{"compound": "cubic LiMg6InS8", "space_group": "Fm-3m", "method": "HSE06", "calculated band gap [eV]": 2.90}